{"compound": "Ta2V4C3As3", "space_group": "C2/c", "method": "r2SCAN meta-GGA", "5d-projected local density of states at the Fermi level per eV per tantalum atom": 0.29, "3d-projected local density of states at the Fermi level per eV per vanadium atom": 1.05, "2p-projected local density of states at the Fermi level per eV per carbon atom": 0.066, "4s-projected local density of states at the Fermi level per eV per arsenic atom": 0.013, "4p-projected local density of states at the Fermi level per eV per arsenic atom": 0.13}